When the etch step (*O)2Si(OH)2 + HF(g) + NH3(g) → (*O)SiF(OH)2 + *OH + NH3(g) (HF breaking the Si-O back bond, with NH3 as the proton's relay) on hydroxylated α-quartz SiO2(0001) surface with a geminal silanol density of 9.7 OH/nm² (1.44 nm² cell) is calculated with RPBE//r²SCAN+rVV10 (remark: r2SCAN+rVV10 missed its lab check on barriers; a lower path may exist), the energy barrier from the adsorbed state is 2.01 eV, the ΔETS (relative to the separated reactants) is 1.25 eV and the barrier for the reverse step, starting from an intermediate is 0.69 eV.

We ran CCSD(T)//ωB97X-D3(BJ) on the gas-phase ion-pair formation e⁻ + SiMe2(NH2)2 → SiMe2(NH2)⁺ + NH2⁻ + e⁻ (remark: not checked against measurements) and found that its thermodynamic threshold energy at 0 K is 9.68 eV.

When gaseous PBr is calculated with ωB97M-V//PBE0-D3(BJ), the ground-state spin multiplicity, M = 2S + 1 is 3.

We ran RPBE + Boltzmann transport on tetragonal ZrCo2Si2 in I4/mmm (remark: the same calculation in r2SCAN missed its lab check) and found that its ρph along the a axis at 295 K is 19.4 μΩ cm, its ρph along the c axis at 295 K is 8.12 μΩ cm and its ρph,avg at 295 K (average over directions) is 13.3 μΩ cm.

We ran PBEsol (partly with r²SCAN force constants) + T-matrix and Boltzmann transport on a B-on-Zr substitution (BZr) in m-ZrO2 (charge -1, B relaxed off the site, like an interstitial beside a vacancy, no free-carrier scattering, 1e20 defects/cm³) (remark: the same calculation in r2SCAN missed its lab check on dopants that give free carriers; the defect's scattering is probably a little low; the host's anharmonic force constants fit less well than usual) and found that its ⟨τph-def⁻¹⟩ at 1.5 THz (IFC perturbation only) is 9.5 ns⁻¹, its ⟨τph-def⁻¹⟩ at 2 THz (IFC perturbation only) is 39 ns⁻¹, its ⟨τph-def⁻¹⟩ at 3 THz (IFC perturbation only) is 150 ns⁻¹, its ⟨τph-def⁻¹⟩ at 4 THz (IFC perturbation only) is 150 ns⁻¹, its ⟨τph-def⁻¹⟩ at 6 THz (IFC perturbation only) is 170 ns⁻¹ and its ⟨τph-def⁻¹⟩ at 8 THz (IFC perturbation only) is 190 ns⁻¹.

When a Zn atom (bonded to 3 O; 3.54 Å from the defect) at an O vacancy (charge 0; the missing O was bonded to 2 Ga and 1 Zn; nearest metals Ga at 1.3 Å, Zn at 1.9 Å, Ga at 2.5 Å, Ga at 3.1 Å and Zn at 3.4 Å) in am-InGaZnO4 is calculated with HSE06 on r²SCAN geometries (remark: such values missed their lab check; a learned potential made the glass), the electric quadrupole interaction constant C_Q(⁶⁷Zn) is 52.8 MHz.

We ran HSE06 on r²SCAN+rVV10 geometries on rocksalt-phase Al0.83Sc0.17N, O on 6.25% of anion sites, compensating cation vacancies on 2.08% of cation sites (stress-free, one quasi-random Al39Sc8N45O3 cell) (remark: this method missed its lab check) and found that its theoretical Eg (counting any defect levels) is 3.51 eV.

When an In atom (bonded to 6 O; 3.59 Å from the defect) at an O vacancy (charge +2; the missing O was bonded to 1 In, 1 Ga and 1 Zn; nearest metals Zn at 2.0 Å, Ga at 2.5 Å, In at 2.5 Å, Zn at 3.2 Å and Ga at 3.6 Å) in amorphous 4:2:3 indium-gallium-zinc oxide is calculated with r2SCAN (remark: such values missed their lab check, which had only other elements; a learned potential made the glass), the C_Q (e²qQ/h) of ¹¹⁵In is -203 MHz and the EFG tensor asymmetry is 0.73.